## Fe-Pt compound Fe₂Pt₃ (No. 43), (010) surface plane, 6.5 Å thick layer
MS-PBEl results
remark: doubtful: it includes the strain energy of another functional's geometry
surface energy: 2.2 J/m²

## Co-Pd compound Co₄Pd (No. 166), (10-11) surface plane, 4.4 Å thick layer
DFT-HSE06 results
remark: doubtful: it includes the strain energy of another functional's geometry
surface energy: 1.6 J/m²

## Ti-Ru-Au compound Ti₃Ru₂Au (No. 123), (110) surface plane, 8.6 Å thick layer
vdW-DF2 results
remark: doubtful: it includes the strain energy of another functional's geometry
surface energy: 1.5 J/m²

## Ag2ZnSiO4 (I-4), (100) surface, 9.9 Å film
DFT-r2SCAN results
surface energy: 0.9 J/m²